Simulation summary

PBE gives trigonal Zr4Nb2C3N3 [P-3m1] (+2.4% uniaxial strain along [11-20]) a N(E) within ~0.4 eV of EF of 0.296 states/eV per atom.
GFN1-xTB (tight binding) predicts that ZrSi5N8 [I-4] has a C33 of 241.9 GPa and a C44 of 74.85 GPa.